Simulation summary

At the LAK on r2SCAN geometries level, an O atom (bonded to 1 In, 1 Ga and 1 Zn at 1.94 to 2.19 Å) in low-density non-crystalline InGaZnO4 (mass density 5.53 g/cm³) (defect-free, melt-quenched sample 2) (remark: such values missed their lab check; a learned potential made the glass) shows a C_Q(¹⁷O) of -3.44 MHz.